{"formula": "tetragonal Gd5In", "sg": "#123", "xc": "r2SCAN", "remark": "doubtful: it relaxed to a cell whose proportions differ from the given one's by over 8%", "formation energy [eV per atom]": -0.2}
{"formula": "PbSiO4", "sg": "Cmmm", "xc": "r2SCAN", "formation energy [eV per atom]": -1.7}
{"formula": "orthorhombic Zr2MgIn", "sg": "#65", "xc": "PBEsol", "formation energy [eV per atom]": -0.2}
{"formula": "HfV3Ga2N2", "sg": "P3m1", "xc": "SevenNet-0 (machine-learned potential)", "formation energy [eV per atom]": -0.8}
{"formula": "trigonal InGa5P3Sb3", "sg": "#156", "xc": "PBEsol", "formation energy [eV per atom]": -0.1}
{"formula": "trigonal CaScCu2Ge2", "sg": "#164", "xc": "RPA@r2SCAN", "formation energy [eV per atom]": -0.6}
{"formula": "monoclinic Cs3RbAu2AsP", "sg": "#6", "xc": "r2SCAN+D3(BJ)", "remark": "doubtful: it includes the strain energy of another functional's geometry", "formation energy [eV per atom]": -0.6}
{"formula": "trigonal W3NbSi2C6", "sg": "#156", "xc": "MACE-MPA-0 (machine-learned potential)", "formation energy [eV per atom]": 0.2}
{"formula": "orthorhombic La2AlSi", "sg": "#38", "xc": "HSE06", "remark": "doubtful: it includes the strain energy of another functional's geometry", "formation energy [eV per atom]": -0.7}
{"formula": "TiCu3Ga4", "sg": "P4/mmm", "xc": "r2SCAN", "formation energy [eV per atom]": -0.2}
{"formula": "orthorhombic NbWB", "sg": "#63", "xc": "HSE06", "formation energy [eV per atom]": -0.6}
{"formula": "rhombohedral zinc metasilicate", "sg": "#155", "observed": "ZnSiO3 (phase not stated): formation enthalpy -1260 kJ/mol (298 K)", "xc": "PBEsol", "formation energy [eV per atom]": -2.1}
{"formula": "Ta5NbIr2Ni4", "sg": "I4/mmm", "xc": "PBEsol", "formation energy [eV per atom]": -0.3}
{"formula": "hexagonal Lu2ZnC", "sg": "#194", "xc": "PBEsol", "formation energy [eV per atom]": -0.3}
{"formula": "tetragonal silver tetrathiotungstate", "sg": "#121", "xc": "r2SCAN", "remark": "doubtful: it includes the strain energy of another functional's geometry", "formation energy [eV per atom]": -0.4}
{"formula": "orthorhombic LaAuSe2", "sg": "#58", "xc": "BEEF-vdW", "formation energy [eV per atom]": -1.3}
{"formula": "monoclinic NaCdI3", "sg": "#12", "xc": "r2SCAN+D3(BJ)", "formation energy [eV per atom]": -1.2}
{"formula": "orthorhombic AgRhGeS4", "sg": "#74", "xc": "r2SCAN", "formation energy [eV per atom]": -0.5}
{"formula": "monoclinic ScIn3Se4Te2", "sg": "#8", "xc": "rVV10", "formation energy [eV per atom]": -0.7}
{"formula": "cubic MgLaScCd", "sg": "#216", "xc": "HSE06", "formation energy [eV per atom]": -0.2}
{"formula": "monoclinic palladium diphosphide", "sg": "#15", "xc": "LDA", "remark": "doubtful: it includes the strain energy of another functional's geometry", "formation energy [eV per atom]": -0.5}
{"formula": "rhombohedral SrMgSSe", "sg": "#160", "xc": "r2SCAN", "formation energy [eV per atom]": -1.9}
{"formula": "orthorhombic In2B2N3As", "sg": "#25", "xc": "PBEsol", "formation energy [eV per atom]": 0.0}
{"formula": "tetragonal CaMg2Ag3", "sg": "#123", "xc": "WC", "remark": "doubtful: it includes the strain energy of another functional's geometry", "formation energy [eV per atom]": -0.3}